At the PBEsol level, AgFeI$_4$ (space group I-4) (remark: not the ground state; doubtful: the moment doesn't fit the electron count, so bands are partly filled on this k-mesh) shows a highest spin magnetic moment among all atomic sites of 3.469 μ_B.

At the HSE06 level, a (100) surface slab of CuNiO$_2$ (thickness ≈ 7 Å, indices referred to the ordered cell, Ag substituted for the outermost Cu) (remark: doubtful) shows a highest spin magnetic moment among all atomic sites of 1.416 μ_B.

According to PBEsol+U, copper molybdate (space group Cmcm) has a highest spin magnetic moment among all atomic sites of 0.721 μ_B.

At the r2SCAN+rVV10 level, MnS2O6F2 (space group P-3) shows a highest spin magnetic moment among all atomic sites of 4.437 μ_B.

At the HSE06 level, the N$_{\mathrm{S}}$ defect in SrTlSCl (space group R3m) (1 of 7 replaced) (remark: doubtful: differences from other cells or methods may come from unequal k-meshes, smearings or other settings) shows a highest spin magnetic moment among all atomic sites of 0.542 μ_B.

According to r2SCAN, the Ti$_{\mathrm{Sc}}$ defect in SrScSb (space group I4/mmm) (1 of 10 replaced) (remark: doubtful) has a highest spin magnetic moment among all atomic sites of 1.956 μ_B.

At the HSE06 level, the Cl$_{\mathrm{O}}$ defect (site 2 of 3) in La$_2$WO$_6$ (space group P2$_1$/c) (8.33% Cl substitution) (remark: doubtful: two programs disagree under PBEsol) shows a highest spin magnetic moment among all atomic sites of 0.377 μ_B.

At the r2SCAN+D3(BJ) level, vanadium(III) oxyfluoride (space group P4$_1$2$_1$2) shows a highest spin magnetic moment among all atomic sites of 1.641 μ_B.

At the r2SCAN level, Sr$_2$FeTaO$_6$ (space group Fm-3m) (remark: not the ground state) shows a highest spin magnetic moment among all atomic sites of 4.077 μ_B.

According to PBEsol+SOC, MgMnC$_2$O$_6$ (space group R-3) has a highest spin magnetic moment among all atomic sites of 4.505 μ_B and a magnitude of the largest atomic orbital magnetic moment of 0.000 μ_B.

At the r2SCAN+D4 level, the S$_{\mathrm{Cl}}$ defect in K$_4$HClBr$_2$ (space group P2/m) (1 of 4 replaced) (remark: doubtful: differences from other cells or methods may come from unequal k-meshes, smearings or other settings) shows a highest spin magnetic moment among all atomic sites of 0.837 μ_B.

At the HSE03 level, VSnS$_2$Se$_2$ (space group Pm) shows a highest spin magnetic moment among all atomic sites of 1.595 μ_B.

According to TASK, spinel nickel germanate has a highest spin magnetic moment among all atomic sites of 1.675 μ_B. When it is measured, the ordered moment is 2.2 μB (spinel, for Ni, neutron diffraction).

At the sX-LDA level, the (010) MnSbS$_2$Cl surface (space group Pnma) (t$_{film}$ = 7.5 Å) (remark: not the ground state) shows a highest spin magnetic moment among all atomic sites of 4.693 μ_B.

According to HSE06, the (010) FeBi$_2$F$_8$ surface (space group C2/m) (t$_{film}$ = 7.3 Å) has a highest spin magnetic moment among all atomic sites of 3.574 μ_B.

According to HSE06, the (100) surface of Sr2CuFeO3S (space group P4/nmm) (7.7 Å film) has a highest spin magnetic moment among all atomic sites of 4.048 μ_B.